When a dilute Ge solute in Sc2RuAl3 (space group #194) is calculated with DFT-r2SCAN (remark: it replaces Al; with a chemical potential of -0.85 eV for the replaced atom), the heat of solution from its element is -1.02 eV.

When a dilute Hf solute in ThSi2-type YSi2 (space group #141) is calculated with DFT-r2SCAN (remark: it replaces Y; with a chemical potential of -1.93 eV for the replaced atom), the heat of solution from its element is -0.23 eV.

We ran r2SCAN+rVV10 on a dilute Mn solute in 1T-TiTe2 (space group #164) (remark: it replaces Ti; with a chemical potential of -2.49 eV for the replaced atom) and found that its heat of solution from its element is -0.98 eV.

When a dilute As solute in CoB (space group #62) is calculated with DFT-r2SCAN (remark: it replaces B; with a chemical potential of -0.57 eV for the replaced atom), the heat of solution from its element is 3.15 eV.

When a dilute As solute in Zr2TaRu5Si2 (space group #127) is calculated with DFT-r2SCAN (remark: it replaces Si; with a chemical potential of -1.73 eV for the replaced atom), the heat of solution from its element is -0.47 eV.

When a dilute Cu solute in Zr3V3C (space group #227) is calculated with DFT-r2SCAN (remark: it replaces V; with a chemical potential of 0.0 eV for the replaced atom), the heat of solution from its element is -0.49 eV.

When a dilute Si solute in ε-Ti2N (space group P42/mnm) is calculated with DFT-r2SCAN (remark: it replaces N; with a chemical potential of -4.37 eV for the replaced atom), the heat of solution from its element is 1.00 eV.

When a dilute Nb solute in η-AuSn4 (space group Ccce) is calculated with DFT-r2SCAN (remark: it replaces Au; with a chemical potential of -0.29 eV for the replaced atom), the heat of solution from its element is 0.52 eV.

We ran DFT-r2SCAN on a dilute Si solute in YMoC2 (space group #62) (remark: it replaces C; with a chemical potential of 0.0 eV for the replaced atom) and found that its heat of solution from its element is 1.58 eV.

We ran DFT-r2SCAN on a dilute Sb solute in ZrCu4Ag (space group #216) (remark: it replaces Ag; with a chemical potential of -0.14 eV for the replaced atom) and found that its heat of solution from its element is -0.16 eV.

When a dilute N-on-S substitution (N_S) in lautite (CuAsS) (space group #62) is calculated with DFT-r2SCAN (remark: with a chemical potential of -0.7 eV for the replaced atom), the heat of solution from its element is 1.24 eV.

When a dilute Mn solute in YAg2Si2 (space group I4/mmm) is calculated with DFT-r2SCAN (remark: it replaces Ag; with a chemical potential of -0.08 eV for the replaced atom), the heat of solution from its element is -0.39 eV.

We ran DFT-r2SCAN on a dilute As solute in Hf3AlN (space group #63) (remark: it replaces Al; with a chemical potential of -1.05 eV for the replaced atom) and found that its heat of solution from its element is -2.27 eV.

We ran DFT-r2SCAN on a dilute Cu solute in W2C (space group #60) (remark: it replaces W; with a chemical potential of 0.0 eV for the replaced atom) and found that its heat of solution from its element is 1.35 eV.

We ran DFT-r2SCAN on a dilute Hf solute on V's site in V8N (space group P42/mnm) (remark: with a chemical potential of -0.03 eV for the replaced atom) and found that its heat of solution from its element is 0.40 eV.

When a dilute Te solute in TaNiB2 (space group Pnma) is calculated with DFT-r2SCAN (remark: it replaces Ta; with a chemical potential of -1.97 eV for the replaced atom), the heat of solution from its element is 5.67 eV.